β-trisilicon tetranitride, As-for-Si substitution, charge -1, atom: N with 2 Si at 1.72 Å and 1 As at 1.90 Å, 1.8 Å from the defect / r2SCAN / QTAIM atomic charge of N in the ground state -2.01 e / defect-induced change in the Bader charge on nitrogen 0.30 e